First-principles data

cubic boron monoarsenide (space group F-43m), Ni_B, charge +1 by GGA-PBEsol (remark: rough, as its electronic state depends on the k-points; the force constants are rough; sensitive to a small gap between the defect's levels) => stretching force constant between nickel and each of its 4 nearest arsenic atoms 9.9 eV/Å²